hybrid DFT (HSE06) run on Al4In2PSb5 (Aem2) (remark: doubtful: it includes the strain energy of another functional's geometry) finished: mixing energy relative to In6PSb5 and Al6PSb5 in the Pmm2 structure = 1.255 meV per atom